{"compound": "α-cristobalite SiO2(101) with 4.9 single silanols per nm²", "system": "band of the O-H stretch of weakly hydrogen-bonded OH bonded to Si (the lower in wavenumber of 2 such; one mode per cell) at the reacting site before the step O-HfBr3* + NH3 → O-HfBr2(NH2)* + HBr (earlier: HfBr4 binds at O-H and loses Br as HBr), 1.6 nm² cell", "method": "r2SCAN+rVV10", "remark": "such values missed their lab check in r2SCAN+rVV10", "ω_harm [cm-1]": 3627, "harmonic frequency ω of the deuterated analog (D for H) [cm-1]": 2642}